{"formula": "Si(001)–Si4O5N2 interface", "case": "Si atom (bonded to 1 H at 1.67 Å and 4 Si at 2.34 to 2.47 Å; bonded to the added H; 6.5 Å into the Si from the interface) at interstitial H (charge -1; 7.4 Å into the Si from the interface) in a stack", "xc": "PBEsol ΔSCF on HSE06 geometries", "remark": "atoms' shifts narrowly missed their lab check; one small model of the interface; the frozen core made Si's shifts 12% too large in test molecules", "ΔEB(Si 2p) relative to the same atom in the defect-free system [eV]": -0.42, "initial-state component of the Si 2p CLS vs. the same atom in the defect-free cell [eV]": -0.43, "Si 2p chemical shift due to final-state effects, relative to the same atom in the defect-free system [eV]": 0.01}
{"formula": "vanadium(IV) carbide", "sg": "Fm-3m", "case": "under uniaxial tension along [111], all other stress components relaxed", "xc": "RPBE", "remark": "past the first instability in r2SCAN", "true tensile stress σ at ε = 10% [GPa]": 40.7, "true tensile stress σ at ε = 12.5% [GPa]": 48.7, "true tensile stress σ at ε = 15% [GPa]": 55.5, "true tensile stress σ at ε = 17.5% [GPa]": 60.8, "true tensile stress σ at ε = 20% [GPa]": 64.4, "true tensile stress σ at ε = 22.5% [GPa]": 67.2}
{"formula": "amorphous In-Zn oxide (In:Zn = 1:2)", "case": "Zn atom (bonded to 4 O; 3.19 Å from the defect) at an O vacancy (charge +2; the missing O was bonded to 2 In and 1 Zn; nearest metals In at 2.1 Å, Zn at 2.2 Å, In at 2.3 Å, Zn at 2.6 Å and Zn at 3.2 Å)", "xc": "r²SCAN", "remark": "such values missed their lab check; a learned potential made the glass", "C_Q(⁶⁷Zn) [MHz]": -21.4, "EFG asymmetry parameter η": 0.34}
{"formula": "gaseous RuI2(CO)3", "case": "name: tricarbonyldiiodoruthenium", "xc": "binary-encounter-Bethe (BEB) theory on G0W0 levels//ωB97X-D3(BJ)", "remark": "not checked against measurements", "total ionisation cross section σ_ion for 70 eV electrons [Å²]": 24.9, "total ionisation cross section σ_ion for 100 eV electrons [Å²]": 24.0, "total ionisation cross section σ_ion for 200 eV electrons [Å²]": 18.9, "total ionisation cross section σ_ion for 500 eV electrons [Å²]": 11.1, "total ionisation cross section σ_ion for 1000 eV electrons [Å²]": 6.76}
{"formula": "a-GaZnO (Ga:Zn = 5:1)", "case": "O atom (bonded to 2 Ga and 1 Zn at 1.86 to 1.95 Å), defect-free, melt-quenched sample 3", "xc": "HSE06 on r2SCAN geometries", "remark": "such values missed their lab check; a learned potential made the glass", "¹⁷O QCC (C_Q) [MHz]": 3.72}
{"formula": "a-GaZnO (Ga:Zn = 1:2)", "case": "hydroxyl's O at an O vacancy holding two H (charge +2)", "xc": "LAK ΔSCF on r2SCAN geometries", "remark": "a learned potential made the glass; some sites include a lasting rearrangement of the glass", "O 1s ΔBE spread (1σ over 7 sites) [eV]": 0.56}
{"formula": "HfZrO4", "sg": "Cmmm", "case": "Ce on Hf's site", "xc": "r²SCAN", "Bader charge on Ce for defect charge state q = 0 [e]": 2.43, "Bader charge on Ce for defect charge state q = -1 [e]": 2.14}
{"formula": "a-InGaO (In:Ga = 1:2)", "case": "Ga atom (bonded to 5 O; 3.58 Å from the defect) at interstitial H (charge -1; as H on metal; nearest metals Ga at 1.7 Å, Ga at 1.9 Å, In at 3.3 Å, Ga at 3.4 Å and Ga at 3.4 Å)", "xc": "r²SCAN", "remark": "such values missed their lab check; a learned potential made the glass; usually not the lowest form at this charge", "quadrupole interaction constant C_Q of the ⁷¹Ga nucleus [MHz]": 19.5, "EFG asymmetry parameter η": 0.57}
{"formula": "encounter complex in the gas-phase protolytic reaction of Hf(CH3O)3(NH2) with NH3 yielding Hf(CH3O)2(NH2)2 and CH3OH", "case": "S = 0", "xc": "ωB97X-D3(BJ)", "S − S(separated reactants) at 298 K and 1 bar [J/(mol K)]": -147.0, "Hirshfeld partial charge summed over the first reactant's atoms [e]": -0.26}
{"formula": "hafnon (hafnium(IV) silicate)", "case": "Y–F complex (Y_Hf–F_O), charge -1, spin 1/2, about Cs symmetry, nucleus: Si with 3 O at 1.63 to 1.64 Å and 1 F at 1.95 Å, with the most spin", "xc": "DD-PBE0 on HSE06 geometries", "remark": "this charge is never the stable one", "net unpaired spin inside the atomic Voronoi polyhedron [electrons]": 0.418}
{"formula": "low-cristobalite SiO2(101) (single-silanol coverage: 4.9 nm⁻²)", "case": "band of the antisymmetric Ru-C stretch of CH bonded to two C and Ru (mixed with the skeletal bend at CH bonded to two C and Ru; one mode per cell) at the reacting site before the step O-Ru(C5H5)* + H2O + H2O → O-Ru(OH)* + CpH + H2O (earlier: RuCp2 binds at O-H and loses Cp as CpH), 1.6 nm² per periodic cell", "xc": "rev-vdW-DF2", "remark": "not checked against measurements", "absolute IR intensity A per cell (E-field perpendicular to the surface) [km/mol]": 1.6}
{"formula": "Rh(MeCp)(chd) adsorbed on Rh(111) precovered with 7.6 CO per nm²", "case": "1.57 nm² cell, chd: 1,3-cyclohexadiene", "xc": "RPBE//rev-vdW-DF2", "remark": "the same calculation in rev-vdW-DF2 missed its lab check on clean surfaces", "Ead (negative = bound) [eV]": 0.84, "ΔΔE_ads vs. clean surface (positive = weaker binding) [eV]": 0.33}